Crystal, Symmetry, Case, Theory, Remark, Result
"first intermediate in the aqueous cleavage of the Si-Si bond of SiHF-Si on an edge of a ten-atom cage cut from silicon and capped with H, as on a (100) face (a cluster model of silicon) by NH2O⁻", -, "3 further explicit waters, etchant at 1 mol/L, associative path; at this point: adduct", B3LYP-D4/C-PCM, -, r(Si–Si_leaving) 2.367 Å; internuclear separation R(Si–O) of the new bond 1.867 Å; new bond–leaving group bond angle 87 deg
"breaking of the Si-Ge bond in a cluster model of SiGe, Si(GeH3)(OH)F-GeH3, on reaction with HF2⁻ in the aqueous phase", -, "3 further explicit waters, etchant at 1 mol/L, associative path", LC-ωPBE-D3(BJ)/SMD//B3LYP-D4, this method missed its lab check; the vibrations don't confirm a saddle; ωB97M-V's barriers for Ge and SiGe are far above those from measured etch rates, "effective activation Gibbs energy at 25 °C (maximum rise above the lowest preceding minimum, reactants included) 62.9 kJ/mol; decadic logarithm of the Eyring–Polanyi rate per bond in s⁻¹ at 25 °C with etchant at 1 mol dm⁻³ 1.8"
amorphous In-Zn oxide (In:Zn = 5:1), -, "In atom (bonded to 4 O; 3.92 Å from the defect) at an O vacancy holding one H (charge +1; as H on metal; the missing O was bonded to 4 In; nearest metals In at 2.0 Å, In at 2.3 Å, In at 2.5 Å, In at 2.9 Å and Zn at 3.4 Å)", r2SCAN meta-GGA, "not checked against measurements; a learned potential made the glass; without the cell's charged background, about 0.2 eV higher per unit of positive charge; with the core hole its sign may differ", initial-state In 1s core-level binding energy shift relative to the In average in the defect-free film 0.25 eV; initial-state In 1s core-level shift (CLS) from the same atom's binding energy in the pristine structure 0.00 eV
reaction Ni(cyclo[C(CHCH3)CHCHCHCH])* → Ni* + cyclo[C(CHCH3)CHCHCHCH]* on Ni-terminated δ-Ni2Si(100) (axes b < a < c) precovered with 15.3 Si per nm², -, 1.05 nm² cell, harmonic transition-state theory on rev-vdW-DF2, this method missed its lab check on clean surfaces' barriers; the saddle has no imaginary mode on a rigid slab; DFT didn't follow the whole path; the saddle is mainly another motion than the bond's breaking, "log10 of the rate constant of the forward reaction in s⁻¹ at 200 °C 4.4; log10 of the rate constant of the forward reaction in s⁻¹ at 300 °C 5.8; log10 of the rate constant of the forward reaction in s⁻¹ at 400 °C 6.9; log10 of the reverse rate coefficient in s⁻¹ per surface site at 300 °C, for unit coverages of the reacting species 5.6"
hafnium silicate, I41/amd, "Y–F complex (Y_Hf–F_O), charge -1, spin 1/2, about Cs symmetry, nucleus: Hf with 7 O at 2.10 to 2.23 Å and 1 F at 2.34 Å, 3.3 Å from the atom with the most spin", HSE06 hybrid DFT, this charge is never the stable one, atomic spin population (Voronoi partitioning) 0.016 electrons; l = 1 component of the spin population in the atom's PAW sphere 0.001 electrons; atomic d spin population ρd (PAW sphere) 0.016 electrons
α-cristobalite SiO2(101) with 4.9 single silanols per nm², -, "band of the O-H stretch of weakly hydrogen-bonded OH bonded to Si (the lower in wavenumber of 2 such; 2 modes per cell) at the reacting site before the step O-H* + HfCl4 → O-HfCl3* + HCl, 1.6 nm² cell", DFT (PBEsol), "not checked against measurements; rough, from few k-points", "infrared band strength per cell, summed over the two in-plane axes 1100 km/mol"
reaction SiH2I2* → SiHI2* + H* on Si-terminated tetragonal MoSi2(112) precovered with 9.7 CO per nm², -, 1.24 nm² cell, rev-vdW-DF2, "this method missed its lab check on clean surfaces' barriers; the surface itself rearranges; the layer rearranges into a lower form than its reference; an adsorbed state may be short-lived; the layer has a lower arrangement that the search missed; counts from the reactant's rearranged layer; the top may be too high, as its layer is in a higher form than the reactant's; may include a further rebuilding of the surface", "forward barrier Ea,fwd, referenced to the adsorbed reactant 3.76 eV"
a single B adatom on Rh(100), -, -, r2SCAN+rVV10, the program warned about an electronic state, "nearest-neighbor Rh distance at the lowest-energy site 2.03 Å; adatom z coordinate at its ground-state site, with the clean surface's topmost atom at z = 0 0.50 Å; Bader charge at the most stable site 0.21 e; absolute value of the Hirshfeld-projected spin moment on the adatom, most stable site 0.00 μ_B"